DFT results

HF-modified (5.2 nm⁻²) reconstructed a-InGaZnO4 surface with OH, recoil ejection of ZnF from the surface, kick along the outward surface normal applied to ZnF as a unit, bridging ligands included, 3 Zn-O, 1 Zn-F and 1 F-Zn surface bonds, Zn 3.80 Å beneath the topmost atom, 1.16 nm² supercell, T = 0 K
functional: r²SCAN molecular dynamics
remark: not checked against measurements; may be off, as the trajectory didn't conserve energy well; a learned potential made the glass
estimated outward kinetic energy of the ejected ZnF2(OH2) after a recoil of 10.98 eV: 0.01 eV